HSE06-D3(BJ)//r²SCAN+rVV10 predicts that the reaction Hf-O-H* + InMe3 → Hf-O-InMe2* + CH4 (next cycle's ligand exchange; following O-H* + HfCl4 → O-HfCl3* + HCl and then O-HfCl3* + H2O → O-HfCl2(OH)* + HCl and then O-HfCl2(OH)* + H2O → O-HfCl(OH)2* + HCl and then O-HfCl(OH)2* + H2O → O-Hf(OH)3* + HCl; the grafted Hf is bonded to one O and one OH of the surface) on α-cristobalite SiO2(101) with 4.9 single silanols per nm² (1.63 nm² cell) (remark: r2SCAN+rVV10 missed its lab check on barriers) has an activation energy from the adsorbed state of 0.70 eV, a transition state energy with respect to the isolated reactants of -0.22 eV, a reverse barrier from the adsorbed products of 1.38 eV and a ΔE‡_overall, largest rise from any state to a subsequent one, desorption step included of 0.70 eV.

rev-vdW-DF2//r²SCAN+rVV10 gives the reaction Si-H* + Ru(dmbd)(CO)3 → Si-Ru(CO)3(dmbd·H)* (Ru(dmbd)(CO)3 = tricarbonyl(2,3-dimethylbutadiene)ruthenium) on Si(100)-(2×1), with one H on each dimer atom (1.18 nm² cell) (remark: r2SCAN+rVV10 missed its lab check on barriers; the saddle may be that of another motion) an activation barrier from the adsorbed state of 1.42 eV and a TS energy relative to separated reactants of 0.91 eV.

RPBE//r²SCAN+rVV10 gives the reaction BH3(g) → BH2* + H* (dissociative adsorption) at the two atoms of one dimer (bare Si and bare Si) on clean Si(001)-2×1, with one As atom just under the site (2.36 nm² cell) (remark: r2SCAN+rVV10 missed its lab check on barriers) an activation energy from the adsorbed state of 0.11 eV, a transition state energy with respect to the isolated reactants of -1.34 eV and an activation energy for the back reaction of 0.08 eV.

optB88-vdW//r²SCAN+rVV10 predicts that the reaction Mo(cht)(CO)2* + H2 → MoH(cht)(CO)2* + H* (with that H on an atom that held the fragment) on amorphous Si3N4 (4.3 NH2/nm², 4.3 NH/nm²) after the reaction Mo(cht)(CO)3 → Mo(cht)(CO)2* + CO (1.16 nm² supercell) (remark: not checked against measurements; a lower path may exist; its edge-sharing tetrahedra may be unusually reactive; one patch of a glass that a learned potential made; the adsorbed and transition states count from slightly different forms of the surface; the reference surface relaxed to a lower form; the slab has a lower form) has an activation barrier from the adsorbed state of 1.08 eV.